Calculated properties

With r2SCAN, we obtain for the $\mathrm{Ge_{Si}}$ defect in NaAlSi (space group P4/nmm) (substitution level 1/8) a substitution energy of -0.34 eV.
Calculations on the $\mathrm{Si_{Al}}$ defect in A15 Mo$_3$Al (substitution level 1/8) with r2SCAN+SOC yield an average DOS within approximately ±0.4 eV of the Fermi level of 0.439 states/eV per atom.
Calculations on a neutral Zr vacancy (site 1 of 4) in Zr7CrN8 (space group R-3m) (48-atom cell, from the pure elements) with r2SCAN yield an E$_{form}$ of 2.81 eV.
With r2SCAN, we obtain for the $\mathrm{Ni_{Ga}}$ defect (site 1 of 2) in Mg$_3$Ga$_2$Si$_3$N$_8$ (space group P-4) (substitution level 1/4) a net magnetic moment of the simulation cell (spin only) of 3 μB and a highest spin moment of any atom of 1.746 μB.
With SevenNet-0+D3(BJ) (machine-learned potential), we obtain for the neutral $\mathrm{Vac_{Te}}$ defect (site 3 of 5) in Bi$_3$SbSTe$_5$ (space group Cm) (30-atom supercell, referenced to the pure elements) an E$_{form}$ of 1.20 eV.
Calculations on a thin film exposing the (001) face of Au$_5$Zn$_2$Ga$_2$ (with a thickness of about 10 Å, orientation given in the ordered crystal's own axes) with HSE06 yield a WF of 4.30 eV.
Calculations on a neutral Sb vacancy (site 2 of 4) in Ge2Sb4STe7 (space group Cm) (42-atom cell) with rVV10 yield a mean outward displacement of first-shell atoms from the defect site of -0.078 Å and a maximum displacement of a host atom from its unrelaxed position of 0.245 Å.
Calculations on PtPd$_3$Au$_2$ (space group P4/mmm) with EAM (force field) yield a bulk modulus B$_0$ of 195 GPa.
Calculations on Cd$_2$HgSSe$_2$ (space group Cmc2$_1$) with HSE06 yield a theoretical minimum vertical band gap of 1.155 eV.
Calculations on the (001) surface of BaSO4 (space group Pnma) (3.6 Å film) with HSE06 yield an electron affinity χ of 1.62 eV.
With PBEsol, we obtain for the $\mathrm{Pt_{Pd}}$ defect (site 2 of 3) in Ba$_2$Pd$_4$SbBi$_3$ (space group C222) (substitution level 1/12) an average DOS within approximately ±0.4 eV of the Fermi level of 0.518 states/eV per atom.
With r2SCAN0, we obtain for La$_3$BiIn$_4$O$_{12}$ (space group Pm) a theoretical energy band gap of 5.31 eV.
With LDA, we obtain for the (010) surface of Au$_2$GeBi$_2$ (space group P-1) (thickness t = 6.0 Å) (remark: doubtful) an average DOS within approximately ±0.2 eV of the Fermi level of 0.508 states/eV per atom.
Calculations on Nb$_3$CN$_2$ (space group Immm) with PET-OMat-S (machine-learned potential) yield an E$_{form}$ of -0.83 eV/atom.
Calculations on the (10-10) surface of TaMnGe (space group P-62m) (thickness t = 16.7 Å) with PBEsol yield a surface energy σ of 2.73 J/m^2.
With HSE06, we obtain for the $\mathrm{Ge_{Al}}$ defect in Ga$_3$AlNP$_3$ (space group Pmm2) (substitution level 1/4) a substitution energy of 2.18 eV.